We ran HSE03 on monoclinic Pb₆S₃SeTe₂ in C2/m, monoclinic (+1% biaxial strain in the (100) plane) and found that its theoretical minimum direct band gap is 0.919 eV. Experiment gives KI (Fm-3m) a band gap of 6.3 eV (rocksalt, 80 K, direct, Γ15(3/2)-Γ1 interband threshold, optical absorption). When B1 potassium iodide is calculated with HSE06@PBE, the theoretical minimum direct band gap is 4.744 eV.